LDA gives α-PbO₂-type TiO₂ co-doped with 1 La on Ti sites and 1 Cl on O sites in 16 formula units (most stable of the configurations tested, unstressed) (remark: the same calculation in r2SCAN+rVV10 missed its lab check; the rutile cell can't hold a distortion that may lower it; the α-PbO2-type cell is partly reconstructed; these methods wrongly put other TiO2 phases below rutile; the α-PbO2-type cell's phonons weren't tested) a ΔE vs. rutile of -47.2 meV per formula unit.
LDA gives Pb-doped anatase TiO₂ with 1 Pb on the Ti sublattice and 2 H at interstitial sites per 16 f.u. (most stable of the configurations tested, unstressed) (remark: the same calculation in r2SCAN+rVV10 missed its lab check; the rutile cell can't hold a distortion that may lower it; these methods wrongly put other TiO2 phases below rutile) a ΔE vs. rutile of -37.1 meV per formula unit.